| Formula | Space group | Method | Calculated electronic band gap [eV] |
|---|---|---|---|
| Mg<sub>3</sub>Be<sub>2</sub>Se<sub>2</sub>Te<sub>3</sub> | Imm2, #44 | HSE06 | 2.9 |